Simulation summary

H interstitial near the Si₃N₄/GaN(1-100) interface, 5.8 Å into the GaN from interface 2, bonded to 1 Ga + 1 N at charge +1, bonded to 3 Ga at charge -1 by HSE06 hybrid DFT (remark: one site in one model; shallow levels aren't counted) -> stable charge with the Fermi level at the VBM of GaN 1 e, stable charge with the Fermi level at the CBM of GaN -1 e
an N vacancy with added H near the interface of pseudomorphic Al0.25Ga0.75N on GaN(0001), 1.0 Å into the Al0.25Ga0.75N from interface 1, the Ga face, (0001), of GaN against Al0.25Ga0.75N by HISS (remark: one site in one model; shallow levels aren't counted; the passivant doesn't stay bonded at the defect; its depth differs with its charge) -> stable charge with the Fermi level at the VBM of GaN 4 e, stable charge with the Fermi level at the CBM of GaN 0.00 e